WSn3Se8 (P-3m1) | HLE17 | calculated band gap 0.00 eV
HgLiRbF6 (P312), neutral point defect Hg_{i}, 27 atoms per supercell, pure elements as reference | DFT-LDA (remark: doubtful: it includes the strain energy of another functional's geometry) | formation energy -4.73 eV
RbLiSnCl6 (P312), (11-20) surface, 6.5 Å film | HSE12 (remark: doubtful: it includes the strain energy of another functional's geometry) | surface energy 0.07 J/m2
GaNiV (110) surface (I4mm), d_slab = 3.8 Å | vdW-DF3-opt1 (remark: doubtful: it includes the strain energy of another functional's geometry) | surface energy 1.99 J/m2
Ga2AlZn2AuY3 (Amm2) | DFT (PBEsol) | density of states within about 0.4 eV of the Fermi level 0.474 states/eV per atom | energy of mixing from Y3AuZn2Al3 and Y3AuZn2Ga3 in the P-62m structure -3.556 meV/atom
Al5AgCo4 (P4/mmm) | r2SCAN+rVV10 | volume 12.2 Å³/atom
Ni6PtCoMn (Cm) | DFT-LDA | density of states within about 0.4 eV of the Fermi level 1.476 states/eV per atom | spin polarisation near the Fermi level -26.69 % | largest spin moment on one atom 2.937 μB
HgSbAs (11-20) surface (P3m1), d_slab = 15.8 Å | r2SCAN+SOC | density of states within about 0.2 eV of the Fermi level 0.127 states/eV per atom
Sn4AgPd (P4/mmm), point defect Ge_{Sn}, 1/16 substitution | PET-OMAD-S (machine-learned potential) | substitution energy 0.37 eV
Pd3Pt2 (I4/mmm), neutral point defect V_{Pt}, supercell of 25 atoms | OFR2 | density of states within about 0.4 eV of the Fermi level 1.631 states/eV per atom
CsH2I (010) surface (Pmmn), d_slab = 11.1 Å | DFT (PBEsol) | share of 589 nm light that the free film absorbs 0.000 % | share of 193 nm light that the free film absorbs 13.13 %
Ta7Mo (R-3m), (11-20) surface, 11.5 Å film | DFT (PBEsol) | surface energy 2.68 J/m2
NiW2P3 (100) surface (C2/m), d_slab = 12.1 Å | DFT (PBEsol) | density of states within about 0.2 eV of the Fermi level 0.582 states/eV per atom
HfO2 (P42/nmc), Ir substituting for Hf, 1 in 8 | LDA+U | net spin moment of the cell 1 μB | largest spin moment on one atom 0.656 μB
Rb2TeO2F4 (I4/m), point defect Ba_{Rb}, 1/8 substitution | HSE06 hybrid DFT | calculated widest gap near the Fermi level 4.747 eV | calculated gap between filled and empty levels 0.000 eV
ordered Cd0.2Hg0.8Se0.8Te0.2 (100) surface (I-4m2), d_slab = 8.8 Å | PET-OMat-S (machine-learned potential) | surface energy 0.13 J/m2